DFT results

## the gas-phase dissociative ionization e⁻ + SiI(OMe) → Si(OMe) + I⁺ + 2 e⁻
CCSD(T)//ωB97X-D3(BJ) results
remark: not checked against measurements
thermochemical threshold energy at 0 K: 13.34 eV